First-principles data

| Crystal | Symmetry | Case | Functional | Remark | Result | observed |
|---|---|---|---|---|---|---|
| PbSiO3 | Pm-3m | - | DFT (PBE) | - | Poisson's ratio (Hill average) 0.256; longitudinal speed of sound in a polycrystal 6.292 km/s; transverse speed of sound in a polycrystal 3.601 km/s; elastic Debye temperature 543.6 K | - |
| Ac2ZnHg | Fm-3m | - | DFT (r2SCAN) | - | Poisson's ratio (Hill average) 0.291; longitudinal speed of sound in a polycrystal 2.848 km/s; transverse speed of sound in a polycrystal 1.545 km/s; elastic Debye temperature 162.7 K | - |
| rock-salt SnTe | Fm-3m | - | RPBE | - | Poisson's ratio (Hill average) 0.213; longitudinal speed of sound in a polycrystal 3.426 km/s; transverse speed of sound in a polycrystal 2.070 km/s; elastic Debye temperature 210.1 K | Poisson's ratio 0.3 (ultrasonic pulse echo), longitudinal speed of sound 3005 m/s, or 3.005 km/s, transverse speed of sound 1.75 km/s (ultrasonic pulse echo), Debye temperature 130 K (approximate) |
| zinc-blende AlN | - | - | PW91 | - | Poisson's ratio (Hill average) 0.242; Vickers hardness (empirical estimate) 18.38 GPa; longitudinal speed of sound in a polycrystal 10.57 km/s; transverse speed of sound in a polycrystal 6.170 km/s; elastic Debye temperature 926.2 K | AlN (P63mc): Poisson's ratio 0.24 (ceramic, substrate material), longitudinal speed of sound 11 km/s, transverse speed of sound 6280 m/s (ceramic); AlN (hexagonal, P63mc): Debye temperature 950 K (from elastic constants, from polycrystalline elastic constants); AlN (wurtzite, P63mc): Knoop hardness 1200 kgf/mm² (300 K) |
| Si-III | - | - | DFT (PBE) | doubtful | Poisson's ratio (Hill average) 0.205 | Si (Fd-3m): Poisson's ratio 0.279 |
| Zr4CoIr3Sb4 | P-43m | - | DFT (LDA) | - | Poisson's ratio (Hill average) 0.303; longitudinal speed of sound in a polycrystal 5.214 km/s; transverse speed of sound in a polycrystal 2.773 km/s; elastic Debye temperature 340.9 K | - |
| galena (PbS) | Fm-3m | - | DFT (PBE) | - | Poisson's ratio (Hill average) 0.262; longitudinal speed of sound in a polycrystal 3.616 km/s; transverse speed of sound in a polycrystal 2.054 km/s; elastic Debye temperature 226.8 K | Poisson's ratio 0.28 (300 K, ultrasonic pulse-echo), longitudinal speed of sound 3460 m/s (NaCl type), transverse speed of sound 1910 m/s (NaCl type), Debye temperature 227 K (cubic, single crystal) |
| rock-salt RbH | Fm-3m | - | DFT (r2SCAN) | - | Poisson's ratio (Hill average) 0.206; longitudinal speed of sound in a polycrystal 2.982 km/s; transverse speed of sound in a polycrystal 1.815 km/s; elastic Debye temperature 198.7 K | - |
| GeSe | Fm-3m | on the lattice of SnSe | DFT (PBEsol) | - | Poisson's ratio (Hill average) 0.082; longitudinal speed of sound in a polycrystal 3.712 km/s; transverse speed of sound in a polycrystal 2.504 km/s; elastic Debye temperature 273.7 K | - |
| Cs2NiF6 | Fm-3m | - | DFT (PBE) | doubtful | Poisson's ratio (Hill average) 0.319; transverse speed of sound in a polycrystal 1.308 km/s | - |
| elpasolite Rb2NaYF6 | Fm-3m | - | DFT (PBE) | - | Poisson's ratio (Hill average) 0.266; longitudinal speed of sound in a polycrystal 4.032 km/s; transverse speed of sound in a polycrystal 2.277 km/s; elastic Debye temperature 286.7 K | - |